First-principles data

According to r2SCAN molecular dynamics, one impact of a neutral 50 eV Ar atom on bare Si0.5Ge0.5(100), with buckled dimers (p(2×2)) (incident along the normal, on a line that passes 0.68 Å from Ge 4.4 Å below the top and 1.25 Å from Si 5.8 Å below the top, slab at 0 K) (remark: the slab is thin for this impact; one trajectory, not a mean) has a kinetic energy of the atoms that stay (at the run's end, after 549 fs) of 4.60 eV, a gain in potential energy (at the run's end, after 549 fs) of 16.59 eV and an energy carried off by the damping that stands for the surrounding solid (at the run's end, after 549 fs) of 18.43 eV. At the r2SCAN molecular dynamics level, one impact of a neutral 50 eV Ar atom on fluorinated monoclinic HfO2(-111) surface with 18.3 F atoms per nm² (incident normally, aim point 0.1 Å from the uppermost atom, F, path passing F 1.8 Å above the top at 0.08 Å and Hf at the top at 0.69 Å, slab at 0 K) (remark: one trajectory, not a mean) shows a kinetic energy of the atoms that stay (at the run's end, after 529 fs) of 4.01 eV, a gain in potential energy (at the run's end, after 529 fs) of 12.81 eV and an energy carried off by the damping that stands for the surrounding solid (at the run's end, after 529 fs) of 14.03 eV. At the r2SCAN molecular dynamics level, one impact of a neutral 5 eV H atom on rearranged form of bare β-Si3N4(0001) (incident along the normal, aimed at a point 0.1 Å from the highest Si atom, on a line that passes 0.10 Å from Si 0.6 Å below the top and 1.66 Å from N at the top, slab at 0 K) (remark: one trajectory, not a mean) shows a kinetic energy of the atoms that stay (at the run's end, after 76 fs) of 0.22 eV, a gain in potential energy (at the run's end, after 76 fs) of 0.25 eV and an energy carried off by the damping that stands for the surrounding solid (at the run's end, after 76 fs) of 0.04 eV.